DFT results

| compound | system | functional | remark | static permittivity perpendicular to c (at fixed strain) | static permittivity along c (at fixed strain) |
|---|---|---|---|---|---|
| wurtzite GaN with Ca on 12.5% of the cation sites and Ti on 12.5% of the cation sites | stress-free, one quasi-random Ga36Ca6Ti6N48 cell | LDA | not checked against measurements | 11.56 | 13.32 |
| wurtzite-structure GaN containing 4.17 at.% strontium and 4.17 at.% hafnium relative to total cations | stress-free, one quasi-random Ga44Sr2Hf2N48 cell | PBEsol | not checked against measurements | 10.66 | 12.22 |
| wurtzite Ga0.75Sc0.25N with B on 2.08% of the cation sites | stress-free, one quasi-random Ga35Sc12BN48 cell | HSE06 | not checked against measurements | 10.16 | 12.35 |
| wz-GaN with a cation-site Nd concentration of 25% | stress-free, one quasi-random Ga36Nd12N48 cell | HSE06 | not checked against measurements | 11.99 | 14.35 |